First-principles data

Pt1 Rh3 [Pm-3m, No. 221], Au_Rh, on 1 of 24 sublattice sites / HSE06 / DOS within ~0.4 eV of E_F 1.028 states/eV per atom
cobalt metagermanate [C2/c, No. 15], neutral v_O (site 2 of 3), cell size N_atoms = 40 / HSE06 / maximum host-atom displacement 0.261 Å
Ca2 Mg1 Sr2 Zn3 [Fmmm, No. 69] / MACE-MPA-0 (machine-learned potential) / ΔE_f -0.16 eV per atom
Ga2 Hf1 Mo2, film with its surfaces parallel to the (100) planes, with a thickness of about 10 Å, orientation given in the ordered crystal's own axes / BEEF-vdW / DOS within ~0.2 eV of E_F 0.726 states/eV per atom
As4 Au2 Ba3 Zn2 [P-3m1, No. 164], Cd_Au, on 1 of 6 sublattice sites / r²SCAN0 (remark: doubtful) / total spin magnetic moment of the cell 0.500 μB / largest local spin magnetic moment μ_spin 0.048 μB
Zr4MoIn3 [P4/mmm], Hf substituting for Zr (13-fold site), 1 in 16 / r²SCAN+SOC / ΔE_sub 0.01 eV
neptunium monotelluride [Fm-3m, No. 225] / LDA / average volume per atom 27.6 A^3/atom
Ag9 Cu3 Sn4 [Pm, No. 6] / r2SCAN / lattice parameter a 5.985 Å / b 4.659 Å / c 10.16 Å
Cu3 Pt1 [R-3m, No. 166], (11-20)-oriented surface, 6.6 Å thick film / PBEsol / vacuum work function 4.72 eV
copper indium telluride [I-42d, No. 122], Sr_In, on 1 of 8 sublattice sites / SevenNet-l3i5 (machine-learned potential) / ΔE_sub -1.32 eV
Ca1 O6 Ru2 [P-31m, No. 162], (11-20)-oriented surface, 5.2 Å thick film / MACE-MPA-0 (machine-learned potential) / γ_surf 0.63 J m-2
Cr1 P1 Se4 [P-1, No. 2], neutral Li_i, 36-atom supercell, elemental reference states / HSE06 (remark: doubtful: it includes the strain energy of another functional's geometry) / formation enthalpy -1.19 eV